Relaxed structures from a DFT study of the reaction IrCl3* → IrCl2* + Cl* on Ir(111) precovered with 9.7 O per nm²

They can include metastable forms and reference structures, such as a clean host or a free molecule. Learned potentials proposed many of the starting structures, and made any amorphous part.

A slab (Ir96O10), relaxed in rev-vdW-DF2 with the first 64 atoms held:
106
Lattice="10.9144 0 0 -5.4572 9.4522 0 0 0 30" pbc="T T F"
Ir 1.364 0.788 6
Ir 4.093 0.788 6
Ir 6.822 0.788 6
Ir 9.55 0.788 6
Ir 0 3.151 6
Ir 2.729 3.151 6
Ir 5.457 3.151 6
Ir 8.186 3.151 6
Ir -1.364 5.514 6
Ir 1.364 5.514 6
Ir 4.093 5.514 6
Ir 6.822 5.514 6
Ir -2.729 7.877 6
Ir 0 7.877 6
Ir 2.729 7.877 6
Ir 5.457 7.877 6
Ir 0 0 8.228
Ir 2.729 0 8.228
Ir 5.457 0 8.228
Ir 8.186 0 8.228
Ir -1.364 2.363 8.228
Ir 1.364 2.363 8.228
Ir 4.093 2.363 8.228
Ir 6.822 2.363 8.228
Ir -2.729 4.726 8.228
Ir 0 4.726 8.228
Ir 2.729 4.726 8.228
Ir 5.457 4.726 8.228
Ir -4.093 7.089 8.228
Ir -1.364 7.089 8.228
Ir 1.364 7.089 8.228
Ir 4.093 7.089 8.228
Ir 0 1.575 10.456
Ir 2.729 1.575 10.456
Ir 5.457 1.575 10.456
Ir 8.186 1.575 10.456
Ir -1.364 3.938 10.456
Ir 1.364 3.938 10.456
Ir 4.093 3.938 10.456
Ir 6.822 3.938 10.456
Ir -2.729 6.301 10.456
Ir 0 6.301 10.456
Ir 2.729 6.301 10.456
Ir 5.457 6.301 10.456
Ir -4.093 8.665 10.456
Ir -1.364 8.665 10.456
Ir 1.364 8.665 10.456
Ir 4.093 8.665 10.456
Ir 1.364 0.788 12.684
Ir 4.093 0.788 12.684
Ir 6.822 0.788 12.684
Ir 9.55 0.788 12.684
Ir 0 3.151 12.684
Ir 2.729 3.151 12.684
Ir 5.457 3.151 12.684
Ir 8.186 3.151 12.684
Ir -1.364 5.514 12.684
Ir 1.364 5.514 12.684
Ir 4.093 5.514 12.684
Ir 6.822 5.514 12.684
Ir -2.729 7.877 12.684
Ir 0 7.877 12.684
Ir 2.729 7.877 12.684
Ir 5.457 7.877 12.684
Ir 8.177 0.011 14.914
Ir 1.368 2.374 14.88
Ir 4.11 2.37 14.914
Ir 6.82 2.365 14.86
Ir 9.535 2.365 14.909
Ir -0.015 4.73 14.915
Ir 2.729 4.721 14.943
Ir 5.478 4.721 14.888
Ir -1.354 7.081 14.885
Ir 1.37 7.085 14.937
Ir 4.084 7.086 14.883
Ir 6.819 7.066 14.905
Ir -2.711 9.442 14.885
Ir -0.003 9.445 14.946
Ir -5.452 9.45 14.896
Ir -2.725 4.726 14.96
Ir 0.051 1.486 17.101
Ir 2.724 1.559 17.055
Ir 5.488 6.32 17.105
Ir -4.138 8.69 17.086
Ir 4.199 8.72 17.119
Ir 5.383 1.573 17.193
Ir 8.219 1.561 17.181
Ir 1.411 3.825 17.155
Ir -1.354 3.888 17.218
Ir 4.066 3.892 17.163
Ir 6.801 3.969 17.204
Ir -2.846 6.325 17.187
Ir -0.03 6.295 17.213
Ir 2.789 6.302 17.193
Ir -1.444 8.723 17.179
Ir 1.379 8.687 17.191
O 6.806 0.81 18.434
O 1.402 5.415 18.418
O -1.449 5.53 18.422
O 4.197 5.528 18.435
O -0.051 7.927 18.429
O 2.876 7.952 18.41
O 0.068 2.983 18.451
O 5.411 3.149 18.473
O 8.176 3.118 18.466
O -2.862 7.954 18.472
